DFT results

At the r2SCAN meta-GGA level, LiLuMgN2 (P3m1) shows a net magnetic moment μ of 0.0 μB/atom.
At the r2SCAN meta-GGA level, the (010) facet of ZnInGaON2 (Cc) shows a specific surface energy of 1.4 J m-2.
At the r2SCAN meta-GGA level, the (001) facet of Ba2P7Br (P21/m) shows an E_vac − E_VBM of 4.6 eV.
At the r²SCAN+rVV10 level, the (100) surface of Tl2WO4 (P212121) (remark: perhaps lowered by a distortion) shows a specific surface energy of 0.3 J m-2.
According to HSE06 hybrid DFT, SnV4O12 (C2) has a calculated band-gap energy of 4.2 eV.
According to band alignment in G0W0 (on r²SCAN's bands), the (001) facet of MgHfN2 (I41/amd) has an IP (G0W0, most stable surface) of 5.21 eV and an E_vac − E_CBM (G_0W_0) of 3.30 eV.
According to r²SCAN+rVV10, with faces that a learned potential relaxed and DFT didn't, SrBi2O4 (C2/m) has a formation energy of a 5 nm nanoparticle from MLIP-relaxed slabs (no DFT relaxation) of -1.853 eV per atom.
At the r2SCAN meta-GGA level, RbBa2PBr2 (P63/mmc) shows a calculated min. direct gap of 1.75 eV and a bandgap calculated with spin–orbit coupling (SOC) of 1.72 eV.
According to r2SCAN meta-GGA, Mn6TiO8 (Fm-3m) has a mean atomic volume of 11 Å³ per atom.
According to r2SCAN meta-GGA, Ba8Ac2In5SbO20 (Pmmm) has a net magnetic moment μ of 0.0 μB/atom.
At the r2SCAN meta-GGA level, the (10-10) surface of wurtzite HgS (P63mc) (remark: on (10−10), next to Hg and S) shows a DFT-r2SCAN energy of side-by-side H2 dissociation products of 0.11 eV.
At the r2SCAN meta-GGA level, ZrCuSi2 (P4/nmm) shows a K0 of 137 GPa.